GAM predicts that Si2N2O (disilicon dinitride oxide) (Cmc2_1) has a theoretical smallest direct gap of 5.080 eV.
rSCAN predicts that Rh1 W1 Zr2 (P4/mmm) has a formation energy of -0.38 eV/atom.
r2SCAN gives ordered ZnS0.25Se0.75 (I-42m) a lattice constant a of 5.596 Å, a lattice constant c of 11.19 Å, a density of 5.029 g/cm³ and a mean distance to the nearest neighbour of 2.386 Å.
mBEEF gives Au1 Hf2 V1 (P4/mmm) a volume of 17.9 Å³/atom.
HSE06 predicts that Cs1 N2 V1 (Fd-3m) has a formation energy of -0.80 eV/atom.
HSE06 predicts that Al1 Mo2 (P-3m1) has a volume of 15.1 Å³/atom.
rVV10 gives As1 F1 S1 Se4 (P1) a bulk modulus of 18 GPa.
HSE12 predicts that Pd4S (P-421c) has a theoretical band gap of 0.00 eV.